Simulation summary

Task: estimate the ωB97X-D3(BJ) result for gaseous Si(NMe2)2(NEtMe)⁻ (singlet, anion of: bis(dimethylamido)(ethylmethylamido)silicon).
Answer: Hirshfeld atomic charge of Si 0.03 e, lowest net charge (Hirshfeld) on an individual dimethylamide ligand -0.34 e, highest Hirshfeld charge on an NMe2 ligand -0.33 e and stockholder (Hirshfeld) charge on the ethyl(methyl)amido ligand -0.35 e

Q: What does r²SCAN give for an O atom (bonded to 3 In and 1 Ga; 3.90 Å from the defect) at interstitial H (charge -1; as a hydroxyl; nearest metals Ga at 2.4 Å, In at 2.5 Å, In at 2.8 Å, In at 3.2 Å and Zn at 3.3 Å) in amorphous InGaZnO4 cooled from the melt at 3 K/ps (remark: such values missed their lab check; a learned potential made the glass; it may ionize in a larger cell; metals trap two of the electrons, and in HSE06 such forms are almost never as stable as charge +1; includes a lasting rearrangement of the glass)?
A: The electric quadrupole coupling constant C_Q of the O-17 nucleus is 2.79 MHz and the EFG asymmetry parameter η is 0.41.

Q: What does optB88-vdW//r2SCAN+rVV10 give for the reaction O-[C3H9Si]* + MoCl5 → O-MoCl4* + [C3H9Si]Cl at a full inhibitor layer of (dimethylamino)trimethylsilane (bound by SiMe3(NMe2) + H* → SiC3H9* + C2H7N; 2.7 per nm²) on amorphous WO3 slab with a surface OH density of 4.1 per nm², modeling the native oxide on tungsten (1.46 nm² cell) (remark: not checked against measurements; a surface atom is drawn up, over an unknown barrier; one patch of a glass that a learned potential made)?
A: The ΔE_r for forming the adsorbed products from the non-interacting reactants is 0.78 eV and the energy of the separated products relative to the separated reactants is 1.03 eV.

Task: estimate the LC-ωPBE-D3(BJ)/SMD//B3LYP-D4 result for aqueous-phase scission of the silicon–oxygen bond in Si(OSiH3)2Cl-OSiH3 (a molecular model for SiO2) by the OH⁻ ion (3 further explicit waters, etchant at 1 mol/L, associative path) (remark: this method missed its lab check; the change with temperature is unreliable).
Answer: log10 of the pseudo-first-order Eyring rate constant per bond in s⁻¹ at 80 °C and 1 mol/L etchant 1.4

Task: estimate the rev-vdW-DF2 result for the reaction SiCH3* → CH3* + Si* on Si-terminated hexagonal MoSi2(10-11) (remark: this method missed its lab check).
Answer: energy barrier for the surface reaction from the adsorbed initial state 1.46 eV

Q: What does PBEsol ΔSCF on r2SCAN+rVV10 geometries give for a C atom (bonded to 2 H and 2 C; the lower in binding energy of 2 such; one of 2 alike) of gaseous hexane (isolated molecule)?
A: The C 1s photoelectron peak position on a vacuum-referenced binding-energy scale calibrated with one experimental line is 290.33 eV and the C 1s chemical shift referenced to the carbon atom bonded to 4 H in the free CH4 molecule is -0.51 eV.

Q: What does RPBE//rev-vdW-DF2 give for the surface reaction Al(N(CH3)2)2(acac)(ads) → Al(N(CH3)2)2(ads) + acac(ads) on Al/Co-terminated CoAl(110) (acac: acetylacetonate) (remark: this method puts whole depositions too far uphill)?
A: The ΔE_rxn (species adsorbed separately) is 0.23 eV.

Q: What does scalar-relativistic r2SCAN give for a two-atom system of uncharged Sn and Hf in free space (lowest electronic state found)?
A: The highest occupied one-electron energy level at an internuclear separation of 0.4 Å is -4.91 eV, the highest occupied one-electron energy level at an internuclear separation of 0.45 Å is -4.28 eV, the highest occupied one-electron energy level at an internuclear separation of 0.5 Å is -4.03 eV, the highest occupied one-electron energy level at an internuclear separation of 0.6 Å is -4.13 eV, the highest occupied one-electron energy level at an internuclear separation of 0.7 Å is -4.08 eV and the highest occupied one-electron energy level at an internuclear separation of 0.8 Å is -4.33 eV.

Q: What does RPBE on rev-vdW-DF2 geometries give for Pt single atom + V_S(top) + V_S(bottom), same column, in free-standing 1H-NbS2 monolayer (remark: the same calculation in r2SCAN+rVV10 missed its lab check)?
A: The E_sheet + E_free atom − E_sheet+atom at the most stable site is 5.72 eV, the saddle-point energy for permeation relative to the free atom is -4.35 eV, the energy at the most stable site relative to an adatom on the pristine sheet is -2.43 eV and the energy change from an adatom on the pristine sheet to the transition state for crossing the sheet is -1.07 eV.

Q: What does r2SCAN-D4/SMD//B3LYP-D4 give for the aqueous cleavage of the Si-O bond of SiH(OSiH3)2-OSiH3 (a cluster model of hydrogen silsesquioxane) by acid hydrolysis with H3O⁺ (3 further explicit waters, etchant at 1 mol/L, associative path) (remark: this method missed its lab check; probably too high, as the hydronium must stay beside the bond)?
A: The activation free energy at 25 °C (largest rise from the reactants or any earlier minimum) is 86.0 kJ/mol and the log10 of the pseudo-first-order Eyring rate constant per bond in s⁻¹ at 25 °C and 1 mol/L etchant is -2.3.

Q: What does CCSD(T)//ωB97X-D3(BJ) give for the gas-phase ion-pair formation e⁻ + Si(OMe)2 → Si(OMe)⁺ + OCH3⁻ + e⁻ (remark: not checked against measurements)?
A: The thermochemical onset at 0 K is 9.50 eV.

Task: estimate the transition-state theory on rev-vdW-DF2//r2SCAN+rVV10 result for bis(cyclopentadienyl)ruthenium adsorbed on a full inhibitor layer of pyridine (bound by pyridine → pyridine*; 2.5 per nm²) on Ru(0001) (clean surface) (1.57 nm² cell) (remark: not checked against measurements; with estimated vibrations).
Answer: Arrhenius desorption activation energy of the intact molecule at 250 °C 0.55 eV, log10 of the first-order rate constant for molecular desorption in s⁻¹ at 150 °C 9.7, log10 of the first-order rate constant for molecular desorption in s⁻¹ at 250 °C 11.0 and log10 of the first-order rate constant for molecular desorption in s⁻¹ at 350 °C 11.8

Task: estimate the CCSD(T)//ωB97X-D3(BJ) result for the gas-phase DEA channel RhF(NH2) + e⁻ → RhF⁻ + NH2 (remark: not checked against measurements; a ground state's spin is unsure).
Answer: thermochemical onset at 0 K 1.52 eV

Task: estimate the RPBE-D3//r2SCAN+rVV10 result for AlCl3 adsorbed on amorphous SiO2 with 2.1 OSiMe3 and 2.1 OH per nm² (coverage 0.69 per nm², intact) (remark: not checked against measurements; distant slab atoms move, so it may depend on the cell's size; one small patch, and a learned potential made the glass; the surface is metastable, as it has a lower form).
Answer: adsorption energy referenced to half a gas-phase Al2Cl6 molecule -0.72 eV

Q: What does r2SCAN on r2SCAN+rVV10 geometries give for one Kr atom in H-containing amorphous SiBCN (8 at.% H, simulated as Si28B24N54C8H10) (at one cell's bottleneck, in a ring of 5 Si, 4 B, 1 C and 8 N atoms, centred 1.68 Å from the nearest atom of the undisturbed glass, closest contact Kr to H 1.94 Å) (remark: not checked against measurements; the glass is a bond-switching model)?
A: The overall permeation barrier along the optimal minimum-energy path (MEP) through the glass, referenced to the isolated gas species is 1.41 eV and the migration energy E_m (deepest site to the peak of the lowest-barrier path across the glass) is 1.40 eV.

Q: What does transition-state theory on rev-vdW-DF2//r2SCAN+rVV10 give for the reaction MoOF4 → MoF4* + O* at a full inhibitor layer of (dimethylamino)trimethylsilane (bound by SiMe3(NMe2) → SiC5H14N* + ½ H2; 2.0 per nm²), less one molecule per cell, on W(110) (clean surface) (1.48 nm² cell, gas at 10 Pa) (remark: not checked against measurements; from a constrained structure, not a true saddle; its electronic state is in doubt; with estimated vibrations)?
A: The log10(net TOF / s⁻¹) at 250 °C, without competing reactions is 4.2, the log10(net TOF / s⁻¹) at 400 °C, without competing reactions is 4.1 and the log10(net TOF / s⁻¹) at 550 °C, without competing reactions is 3.9.

Task: estimate the transition-state theory on optB88-vdW//r2SCAN+rVV10 result for Mo(CO)6 adsorbed on a full inhibitor layer of HCOOH (bound by HCOOH + NH2* → CHO2* + NH3; 4.3 per nm²), less one molecule per cell, on NH2/NH-terminated amorphous Si3N4 (4.3 NH2/nm², 4.3 NH/nm²) (1.16 nm² cell, gas at 10 Pa) (remark: not checked against measurements; one patch of a glass that a learned potential made; the slab has a lower form; with estimated vibrations).
Answer: log₁₀ of the equilibrium fractional surface coverage of the undissociated molecule at 250 °C, reactions excluded -5.9

Task: estimate the HSE06 on r2SCAN geometries result for an In atom (with a share of the trapped electrons; neighbours O at 2.15, 2.21, 2.24 and 2.35 Å; nearest metal Ga at 2.71 Å; 4.44 Å from the defect) at an O vacancy holding one H (charge -1; as H on metal; the missing O was bonded to 2 In and 2 Ga; nearest metals Ga at 1.8 Å, Ga at 2.2 Å, In at 2.3 Å, In at 2.3 Å and Ga at 3.4 Å) in amorphous In-Ga-Zn oxide (In:Ga:Zn = 4:1:1) (remark: such values missed their lab check, which had only other elements; a learned potential made the glass; the structure isn't a minimum in HSE06; it may ionize in a larger cell; metals trap two of the electrons, and in HSE06 such forms are almost never as stable as charge +1).
Answer: ¹¹⁵In quadrupolar coupling constant C_Q -249 MHz and EFG asymmetry parameter η 0.60

Task: estimate the transition-state theory on HSE06-D3(BJ)//r2SCAN+rVV10 with a CCSD(T) cluster correction result for the reaction NH3(g) → NH2* + H* (dissociative adsorption) at the two atoms of the upper terrace's last dimer (bare Si and bare Si) on H-covered Si(001)-(2×1) with rebonded SB step edges, apart from the reacting sites (4.73 nm² cell) (remark: r2SCAN+rVV10 missed its lab check on barriers).
Answer: log k (base 10, s⁻¹) referenced to the adsorbed state, T = 800 °C 9.5 and log k (base 10, s⁻¹) referenced to the adsorbed state, T = 1000 °C 10.0

Q: What does scalar-relativistic r2SCAN give for a two-atom system of uncharged Mg and Sc in free space (lowest electronic state found, spin-unrestricted)?
A: The difference between the numbers of majority- and minority-spin electrons at 1.6 Å is 3, the difference between the numbers of majority- and minority-spin electrons at 2.2 Å is 3, the difference between the numbers of majority- and minority-spin electrons at 2.4 Å is 3, the difference between the numbers of majority- and minority-spin electrons at 2.6 Å is 3 and the difference between the numbers of majority- and minority-spin electrons at 2.8 Å is 3.

Q: What does r²SCAN give for orthorhombic V3GeC (Cmcm) (r2SCAN structure, axes a < c < b)?
A: The resistivity–mean free path product for transport along a, constant-λ approximation is 22.4 ×10⁻¹⁶ Ω m², the resistivity–mean free path product for transport along b, constant-λ approximation is 19.8 ×10⁻¹⁶ Ω m², the c-axis ρ₀λ figure of merit in the constant-mean-free-path approximation is 9.71 ×10⁻¹⁶ Ω m² and the ρλ product (constant mean free path, from the direction-averaged conductivity) is 15.1 ×10⁻¹⁶ Ω m².

Task: estimate the PBEsol on r2SCAN geometries result for Mo-site La at the energy barrier top for 1/2[11-1] shear on (112) in cubic Mo (Im-3m) (remark: not checked against measurements).
Answer: E_seg at the site nearest the fault plane, negative for binding -1.375 eV

Task: estimate the ωB97X-D3(BJ) result for the gas-phase reaction Ru(EtCp)(dmpd) + Si(NH2)4 → Ru(NHSi(NH2)3)(dmpd) + EtCpH (second reactant: a molecular model of an amino group; surface modeled: silicon nitride; EtCpH: 1-ethylcyclopentadiene, dmpd: 2,4-dimethylpentadienyl).
Answer: R_Ru–C (reacting bond in reactant 1) 2.18 angstrom, Ru–C Mayer bond order in the first reactant (reacting bond) 2.23, Hirshfeld atomic charge on ruthenium in reactant 1 0.34 e, r(H-N) for the reacting bond of reactant 2 1.01 angstrom and MBO(H–N) for the reacting bond in the second reactant 0.95

Task: estimate the ωB97M-V/SMD//B3LYP-D4 result for the Si(OH)3-OAs(OH)2 + HF2⁻ reaction in water (Si–O cleavage, cluster model of arsenic-doped oxide) (3 further explicit waters, etchant at 1 mol/L, associative path) (remark: this method missed its lab check).
Answer: electronic energy of the reactant complex relative to the isolated reactants -59.9 kJ/mol, E_elec rel. to isolated reactants (TS1, Si-F formation/H transfer) -19.8 kJ/mol, electronic energy of the first intermediate (adduct) relative to the separated reactants -49.7 kJ/mol, electronic energy change from the isolated reactants to transition state 2 (hydrogen transfer) -42.4 kJ/mol, relative electronic energy of the second intermediate (adduct, separated reactants set to zero) -45.8 kJ/mol and electronic energy of TS3 (Si-O bond cleavage) relative to the separated reactants -42.8 kJ/mol

Q: What does r2SCAN+rVV10 give for Cu2 cluster on freestanding monolayer MoS2 with one in 16 top S atoms missing (unreacted with the surface) (remark: this method missed its lab check; only one of the forms has an atom in the vacancy; a much lower form may have been missed)?
A: The energy of the heaped or upright form less the flat-lying form is 1.76 eV.

Task: estimate the r2SCAN with semicore states result for an O atom (bonded to 1 In, 2 Ga and 1 Zn at 1.88 to 2.10 Å) in amorphous In-Ga-Zn oxide (In:Ga:Zn = 2:2:1) (defect-free, quenched sample 7) (remark: such values missed their lab check; a learned potential made the glass).
Answer: electric quadrupole coupling constant C_Q of the O-17 nucleus 3.96 MHz

Task: estimate the HSE06 ΔSCF on r2SCAN+rVV10 geometries result for a C atom (in C9H24HfN3; bonded to 3 H and C; 2.9 Å above the adsorbate-free surface's top heavy atom) of the adsorbed product of the step Hf(NEtMe)4 → Hf(NEtMe)3* + NEtMe* on bare α-Al2O3(0001) (coverage 0.73 per nm²) (remark: not checked against measurements; the product may have lower forms).
Answer: C 1s photoelectron peak shift on the binding-energy scale, taking C bonded to 3 H and one C in vapor-phase TEMAH as zero -1.18 eV

Q: What does r²SCAN give for N_O in amorphous In-Zn oxide (In:Zn = 1:1) (at an O site originally bonded to Zn at 1.92 Å, Zn at 1.96 Å, Zn at 2.04 Å, In at 2.21 Å) (remark: a learned potential made the glass; not checked against measurements, and a related check on crystals missed; one site in one model; in a larger cell the conduction band may take its electrons)?
A: The O vacancy filling energy relative to ½N2 (q = 0 empty, q = -1 filled, E_F at the CBM, negative if exothermic) is 1.07 eV and the O vacancy filling energy relative to ½N2 (q = +2 empty, q = -1 filled, E_F at the CBM, negative if exothermic) is 2.17 eV.

Q: What does ωB97M-V/C-PCM//B3LYP-D4 give for the aqueous cleavage of the Si-O bond of Si(OSiH3)(OH)F-OSiH3 (a cluster model of SiO2) by H3PO4 (3 further explicit waters, etchant at 1 mol/L, associative path) (remark: this method missed its lab check; the change with temperature is unreliable)?
A: The log10 of the pseudo-first-order Eyring rate constant per bond in s⁻¹ at 80 °C and 1 mol/L etchant is 2.3 and the log10 of the pseudo-first-order Eyring rate constant per bond in s⁻¹ at 160 °C and 1 mol/L etchant is 2.1.

Q: What does HISS give for N_O in amorphous In-Zn oxide (In:Zn = 1:5) (at an O site originally bonded to Zn at 1.90 Å, Zn at 1.91 Å, Zn at 1.92 Å, In at 2.30 Å, Fermi level at the conduction band minimum, against ½N2 and ½O2) (remark: a learned potential made the glass; not checked against measurements, and a related check on crystals missed; one site in one model; may include the glass's own relaxation)?
A: The defect formation energy E^f[X^q] for q = +1 is 6.40 eV and the defect formation energy E^f[X^q] for q = -1 is 3.80 eV.

Task: estimate the r2SCAN-D4/SMD//B3LYP-D4 result for the aqueous cleavage of the Sn-O bond of Sn(OH)3-OSi(OH)3 (a cluster model of a silicate of Sn) by HF2⁻ (3 further explicit waters, etchant at 1 mol/L, a path on which the metal first binds the new group) (remark: this method missed its lab check; includes the metal's uptake of water; the metal may hold too few waters; forms with a further bridge, which can be much lower, were left out).
Answer: G(reactant complex) − G(separated reactants) at 25 °C -68.0 kJ/mol, G(TS1) − G(separated reactants) for Sn–F formation at 25 °C -31.3 kJ/mol, Gibbs free energy of the first intermediate (bond intact, new non-water ligand on the metal) relative to the separated reactants at 25 °C -95.1 kJ/mol, Gibbs energy at 25 °C of the second transition state, where the tin–fluorine bond forms, referenced to infinitely separated reactants -45.1 kJ/mol, ΔG(separated reactants → Int2) at 25 °C, with the bond still intact and a new ligand other than water on the metal -110.7 kJ/mol and TS3 Gibbs energy vs. free reactants (2 H transfers, 25 °C) -90.9 kJ/mol

Task: estimate the PBE0-D3(BJ)//ωB97X-D3(BJ) result for gaseous SO2(OH) (name: hydroxodioxosulfur) (remark: not checked against measurements).
Answer: ionisation energy (vertical) 10.97 eV, adiabatic IP 9.64 eV, vertical EA 2.19 eV, adiabatic electron affinity 3.06 eV and vertical detachment energy of the anion 3.71 eV